## intermetallic Al3Sc [Pm-3m], randomly distributed substitutional Al on Sc sites, c = 5.8/100 per lattice site, or 23% relative to Sc sites only
DFT (PBEsol) results
d_min(Sc–Sc): 3.98 Å
closest Sc···Al contact: 2.83 Å
d_min(Al–Al): 2.80 Å